ωB97M-V//ωB97X-D3(BJ) run on gas-phase dissociation GeCl3(SMe)⁺ → GeCl2(SMe)⁺ + Cl (remark: not checked against measurements) finished: dissociation energy at 0 K = 2.04 eV
ωB97M-V without VV10//ωB97X-D3(BJ) run on gaseous Al(tBu)Cl2, name: (tert-butyl)dichloroaluminium finished: electric dipole moment = 2.14 D
PBE0-D3(BJ)//ωB97X-D3(BJ) run on gas-phase dissociation Nb(NtBu)(OH)2 → Nb(OH)2 + NtBu (remark: not checked against measurements) finished: bond cleavage energy at 0 K = 4.99 eV
HSE06 run on α-quartz silica (space group #154), Pd in an interstitial position (Pdᵢ) (remark: a lower state may be missing; less sure for a partly filled d or f shell; the host's gap may be too narrow; this method missed its lab check) finished: transition level ε(+/2+) measured from the VBM = 1.00 eV, transition level ε(+/2+) measured down from the CBM = 6.82 eV, transition level ε(0/+) measured from the VBM = 4.34 eV, transition level ε(0/+) measured down from the CBM = 3.48 eV
r2SCAN+rVV10 run on freestanding ZrO₂ membrane with (111) faces and 2 cation layers, derived from the polar oIII polymorph (Pca2_1), c is the polar axis, no adsorbates, in-plane lattice allowed to relax, areas and surface polarity labels refer to the as-cut slab (remark: not checked against measurements; the film left that phase as it relaxed, and what it became depends on the search) finished: slab energy in excess of the bulk crystal divided by the total area of both surfaces = 1.084 J/m2, E − E(bulk monoclinic P21/c) = 808.8 meV per cation, ΔE_vac (P+ surface minus P− surface) = -0.35 eV
HSE06 on r2SCAN geometries run on a-In–Ga–Zn–O with cation ratio In:Ga:Zn = 2:1:3, O atom (neighbours Ga at 1.81 Å (which has 3 O), Ga at 1.83 Å (4 O), In at 2.18 Å (6 O); 3.02 Å from the defect) at an O vacancy (charge +1; the missing O was bonded to 1 Ga and 3 Zn; nearest metals Ga at 1.8 Å, Zn at 1.9 Å, Zn at 2.4 Å, Zn at 2.4 Å and Zn at 3.3 Å) (remark: a learned potential made the glass; it may ionize in a larger cell; this form is never the stable one in HSE06) finished: s-projected atomic spin population (PAW sphere) = 0.003 electrons, spin-up minus spin-down p occupancy of the atom's PAW sphere = 0.047 electrons
LAK on r2SCAN geometries run on amorphous In-Ga-Zn oxide (In:Ga:Zn = 10:1:1), O atom (bonded to 3 In; to 4 In without the defect; 3.59 Å from the defect) at an O vacancy (charge 0; the missing O was bonded to 3 In; nearest metals In at 1.3 Å, In at 1.9 Å, In at 2.5 Å, In at 3.6 Å and In at 3.6 Å) (remark: such values missed their lab check; a learned potential made the glass; includes a lasting rearrangement of the glass) finished: C_Q(¹⁷O) = 4.39 MHz
HISS run on an O vacancy near the interface of amorphous HfO2 on amorphous InGaZnO4, 6.4 Å into the amorphous InGaZnO4 from interface 1, at a site bonded to 1 Ga + 2 In + 1 Zn (remark: one site in one model; one charge is only metastable; the glass itself may hold the carrier; the defect moves or rebonds away from this site; not converged with the cell's size; a lower structure may be missing; the same calculation in HSE06 missed its lab check) finished: E_t − E_v (+2/0), a-InGaZnO₄ = 3.93 eV
RPBE + Boltzmann transport with electron-phonon scattering run on fcc copper finished: intrinsic (phonon-limited) resistivity ρ at 295 K = 1.87 μΩ cm, electron mean free path λ at 295 K, from the ρλ product and the phonon-limited resistivity = 37.0 nm
ωB97M-V/SMD//B3LYP-D4 run on TS2 for Si–O cleavage in Si(OH)F₂-OSiH₃ (SiO₂ cluster model) by H₃PO₄ + H₃O⁺ in water, 3 further explicit waters, etchant at 1 mol/L, its parts already together, associative path; at this point: H transfer finished: Wiberg index of the scissile Si–O bond to the leaving group = 0.45, IAO-derived charge of the silicon center = 1.99 e, partial charge on the leaving oxygen from intrinsic atomic orbital analysis = -0.90 e
r2SCAN with a full core hole run on a-In–Ga–Zn–O with cation ratio In:Ga:Zn = 4:2:3, O atom (neighbours Zn at 1.87 Å (which has 4 O), In at 2.06 Å (5 O), In at 2.08 Å (6 O)), defect-free, melt-quenched sample 2, broadened by 1 eV, energy scale aligned to the experimental peak of ZnO (remark: such values missed their lab check; a learned potential made the glass) finished: onset energy of the oxygen K-edge NEXAFS spectrum at the 0.25 Mb level = 531.23 eV, O K-edge XAS centroid (528–548 eV) = 538.52 eV, energy position of peak 1 of 3 in the O K-edge X-ray absorption near-edge structure = 532.9 eV, absorption peak position E_peak at the O K edge (peak 2 of 3) = 537.5 eV, O K-edge XANES peak position (peak 3 of 3) = 544.6 eV
RPBE//r2SCAN+rVV10 run on chlorinated m-HfO₂(1̄11) with 9.2 Cl/nm², reaction Hf(NMe2)4* → Hf vacancy + Hf(NMe2)4(g) at a top Hf atom (originally bonded to 4 O and 3 Cl), 1.31 nm² surface cell (remark: not checked against measurements; a state may be metastable; includes the strain of a crowded layer; may include a rearrangement of the surface) finished: energy required for desorption of the etch product = -0.75 eV
RPBE//rev-vdW-DF2 run on Si-terminated CoSi₂(111) with an adlayer of P atoms, surface cell area 1.12 nm² (remark: not checked against measurements) finished: average formation energy per adsorbed species at 0.9 per square nanometre, relative to PH₃ and H₂ in the gas phase = -0.35 eV, average formation energy per adsorbed species at 2.7 per square nanometre, relative to PH₃ and H₂ in the gas phase = -0.48 eV, average formation energy per adsorbed species at 5.4 per square nanometre, relative to PH₃ and H₂ in the gas phase = -0.47 eV, average formation energy per adsorbed species at 8.1 per square nanometre, relative to PH₃ and H₂ in the gas phase = -0.40 eV, average formation energy per adsorbed species at 10.8 per square nanometre, relative to PH₃ and H₂ in the gas phase = -0.27 eV, average formation energy per adsorbed species at 13.5 per square nanometre, relative to PH₃ and H₂ in the gas phase = -0.17 eV
PBEsol ΔSCF on HSE06 geometries run on SiO2 on relaxed Si0.75Ge0.25(001), Si atom (bonded to 4 O at 1.61 to 1.64 Å; 1.4 Å into the amorphous SiO2 from the interface) in a stack (remark: atoms' shifts narrowly missed their lab check; one small model of the interface; the alloy is an ordered stand-in; the frozen core made Si's shifts 12% too large in test molecules; includes this model's interface dipole) finished: core-level shift (CLS) of Si 2p from its mean binding energy at interior sites of the Si₀.₇₅Ge₀.₂₅ = 3.16 eV, initial-state Si 2p CLS (vs. Si₀.₇₅Ge₀.₂₅ interior average) = 1.29 eV, core-hole screening contribution to the Si 2p shift with respect to the average line in the interior of the Si₀.₇₅Ge₀.₂₅ = 1.87 eV
r2SCAN+rVV10//rev-vdW-DF2 run on reaction cyclo[CH2CHCHCHCHCH]* → C6H6* + H* on Si-terminated Mo3Si(110) (remark: not checked against measurements) finished: energy change of the surface reaction, each species adsorbed on its own = 0.41 eV
r2SCAN+rVV10 run on (001)-oriented ferroelectric BaTiO₃ film (P4mm) sandwiched between short-circuited cobalt-terminated CoAl(001) electrodes, 16 cation planes thick, ending in TiO2 below and BaO above, CsCl-type CoAl strained to fit the film, abrupt single-domain model, polarized away from the top interface, planes counted from the interface that the polarization points away from (remark: not checked against measurements) finished: out-of-plane polar offset Δz(cation–anion) at cation plane 13 = 0.09 Å, out-of-plane polar offset Δz(cation–anion) at cation plane 14 = 0.11 Å, out-of-plane polar offset Δz(cation–anion) at cation plane 15 = 0.09 Å, out-of-plane polar offset Δz(cation–anion) at cation plane 16 = 0.10 Å
RPBE run on cubic Zr₃Al (space group #221), Al self-interstitial (Alᵢ) (remark: the same calculation in r2SCAN missed its lab check on diffusion in compounds) finished: migration energy = 0.10 eV, activation enthalpy of diffusion, ΔH_f + ΔH_m, at stoichiometry and 300 °C = 3.78 eV
B2GP-PLYP-D3(BJ)//ωB97X-D3(BJ) run on gas-phase dissociation AlH3(SMe2) → AlH3 + Me2S (remark: not checked against measurements) finished: bond cleavage energy at 0 K = 0.89 eV
HSE06 on r2SCAN geometries run on ZnO (P63mc) with Si on 6.25% of the Zn sites (2.6×10²¹ cm⁻³), periodic array of neutral dopants, at the undoped r2SCAN lattice, no spin-orbit coupling (remark: not checked against measurements) finished: free electrons per dopant = 2, computed forbidden energy gap of the dopant-free host = 2.514 eV
ωB97M-V/C-PCM//B3LYP-D4 run on the aqueous cleavage of the Si-C bond of Si(OH)F2-CH2SiH3 (a cluster model of SiC or SiCO) by OH⁻, 3 further explicit waters, etchant at 1 mol/L, associative path (remark: this method missed its lab check) finished: Gibbs energy change ΔG for forming the prereaction complex from the separated reactants at 25 °C = -32.5 kJ mol⁻¹, free energy of TS1 with respect to the isolated reactants at 25 °C (Si–O formation with 2 H transfers) = 21.8 kJ mol⁻¹, ΔG(separated reactants → intermediate adduct) at 25 °C = -43.6 kJ mol⁻¹, ΔG_TS2 relative to the free reactants (Si-C breaking with H transfer, T = 25 °C) = 79.5 kJ mol⁻¹, Gibbs free energy of the product complex relative to the separated reactants at 25 °C = -115.2 kJ mol⁻¹
harmonic transition-state theory on rev-vdW-DF2 run on the reaction C2H5* → CH3CH* + H* on Ru(10-15) (remark: this method missed its lab check on barriers) finished: base-10 logarithm of the forward reaction rate constant in s⁻¹ at 200 °C = 9.5, base-10 logarithm of the forward reaction rate constant in s⁻¹ at 300 °C = 10.2, base-10 logarithm of the forward reaction rate constant in s⁻¹ at 400 °C = 10.8, log10 of the reverse rate coefficient in s⁻¹ per surface site at 300 °C, for unit coverages of the reacting species = 6.9
r2SCAN run on a-In–Ga–Zn–O with cation ratio In:Ga:Zn = 4:1:1, In atom (bonded to 5 O at 2.08 to 2.19 Å), defect-free, melt-quenched sample 4 (remark: such values missed their lab check, which had only other elements; a learned potential made the glass) finished: indium-115 quadrupolar coupling C_Q = 116 MHz, electric-field-gradient (EFG) asymmetry η = 0.55
ωB97X-D3(BJ) run on homogeneous gas reaction in which CuCl oxidatively adds H₂ to afford CuH₂Cl (remark: a species has a lower, rearranged form; a species is a high-lying triplet, not what would really form) finished: ΔS of reaction at 1 bar and 298 K = -77.3 J/(mol K), ZPE contribution to the enthalpy of reaction = -3.7 kJ mol⁻¹
RPBE//rev-vdW-DF2 run on the reaction CCHCHCHCHCO* → CHCHCHCHC* + CO* on Rh(111) finished: activation energy from the adsorbed reactant = 0.62 eV
ωB97M-V/SMD//B3LYP-D4 with 12 explicit outer waters and a learned potential's vibrations run on aqueous conversion of [NbO(C3H2O4)(OH)(H2O)2] (octahedral, singlet, ligand bound by 2 carboxyl O) to [NbO(C3H3O4)(OH)2(H2O)2] (octahedral, singlet, ligand bound by 1 carboxyl O, protonated at carboxyl O), balanced by liquid water; ligand, in any protonation state: malonate (remark: not checked against measurements; unsure by about 10 kJ/mol) finished: ΔG⦵ at 25 °C = 4.0 kJ mol⁻¹
r2SCAN run on β-Si3N4 (space group P63/m), Pb on Si's site, charge 0, atom: N with 2 Si at 1.69 Å and 1 Pb at 2.04 Å, 2.0 Å from the defect finished: N Bader charge q (ground state) = -1.98 e, change in N Bader charge relative to the perfect crystal = 0.33 e
scalar-relativistic MP2 run on two-atom system of uncharged B and Ba in free space, lowest electronic state found, head-on collision, vs. center-of-mass energy (remark: not checked against measurements) finished: distance of closest approach at 1000 eV = 0.4161 Å, distance of closest approach at 3000 eV = 0.2607 Å
r2SCAN run on cubic Mo₃Al (space group #223), substitutional Cl (Cl_Mo) in the off-centre configuration (remark: not checked against measurements) finished: ΔE_f relative to the most stable Cl site (Mo-rich limit set by E_f = 0 for a native defect) = 1.34 eV, ΔE_f relative to the most stable Cl site (Al-rich limit set by E_f = 0 for a native defect) = 0.00 eV, formation energy relative to the most stable Cl site, at the midpoint of the chemical potential range = 0.00 eV
ωB97M-V//PBE0-D3(BJ) run on gas-phase reaction POCl3 + NH3 → POCl2(NH2) + HCl (remark: not checked against measurements) finished: reaction enthalpy change, ΔH_rxn (298 K) = -26.5 kJ mol⁻¹, Gibbs free energy of reaction at 298 K and 1 bar = -30 kJ mol⁻¹, Gibbs free energy of reaction at 500 K and 1 bar = -32 kJ mol⁻¹, Gibbs free energy of reaction at 700 K and 1 bar = -35 kJ mol⁻¹
HSE06 at r2SCAN's lattice run on wurtzite gallium nitride (space group #186), complex formed by a missing Ga atom and an O-on-N substitution (v_{Ga}–O_{N}), charge -2, Cs symmetry, local vibrational mode: the only one, in a phonon gap (remark: its lab check passed, but had no case like this) finished: harm. freq. = 358 cm-1
ωB97X-D3(BJ) run on gaseous Mn(iPr-amd)⁺, sextet, cation of: (N,N'-diisopropylacetamidinato)manganese finished: Hirshfeld charge of the manganese atom = 0.80 e, Hirshfeld charge on the N,N'-diisopropylacetamidinato ligand = 0.20 e, Hirshfeld ρ_s(Mn) = 4.70, Hirshfeld spin population on the N,N'-diisopropylacetamidinato ligand = 0.29
r2SCAN-D4//ωB97X-D3(BJ) run on dipolar dissociation (DD) channel e⁻ + SiF₂(OSiH₃) → F⁻ + [SiF(OSiH₃)]⁺ + e⁻ (gas phase) (remark: not checked against measurements) finished: thermochemical threshold at 0 K = 10.77 eV